First-principles data

## surface-bound I atom on Al-terminated Al3Ti(110)
rev-vdW-DF2 results
shortest bond from adsorbate I to surface Al: 2.79 Å